Compound, Symmetry, Method, Result, expt.
intermetallic Cu8Sn, I4/mmm, r²SCAN, ρ_calc 9.19 g/cm3; energy relative to the most stable decomposition products 39 meV atom⁻¹; atomisation energy per atom 3.79 eV atom⁻¹; D(EF) 0.29 per eV per atom, -
yttrium bismuth oxide Y3BiO3, C2/m, r²SCAN, ρ_calc 6.59 g/cm3; energy relative to the most stable decomposition products 36 meV atom⁻¹; atomisation energy per atom 6.35 eV atom⁻¹, -
magnesium zinc platinum oxide Mg3Zn5Pt4O16, Cmm2, r²SCAN, ρ_calc 7.70 g/cm3; energy relative to the most stable decomposition products 18 meV atom⁻¹; atomisation energy per atom 4.41 eV atom⁻¹, -
indium aluminum oxide In3AlO6, R-3, r²SCAN, ρ_calc 6.57 g/cm3; energy relative to the most stable decomposition products 25 meV atom⁻¹; atomisation energy per atom 4.96 eV atom⁻¹, -
cerium nickel antimonide Ce4NiSb4, I-42m, LDA, ρ_calc 7.53 g/cm3; energy relative to the most stable decomposition products 15 meV atom⁻¹; D(EF) 2.76 per eV per atom, -
CdSiP2, I-42d, r²SCAN, ρ_calc 3.97 g/cm3; energy relative to the most stable decomposition products -114 meV atom⁻¹; atomisation energy per atom 3.42 eV atom⁻¹, "density = 3.97 g/cm³ (298 K, pycnometry)"
thallium barium rhenium oxide TlBa2ReO6, I4/m, r²SCAN, ρ_calc 7.66 g/cm3; energy relative to the most stable decomposition products 35 meV atom⁻¹; atomisation energy per atom 5.31 eV atom⁻¹, -
alpha-TeO2, P41212, r2SCAN+rVV10, ρ_calc 6.06 g/cm3; energy relative to the most stable decomposition products -64 meV atom⁻¹; atomisation energy per atom 3.85 eV atom⁻¹, "density = 6 g/cm³ (paratellurite, 293 K), cohesive energy = 3.57 eV per atom (heats of formation)"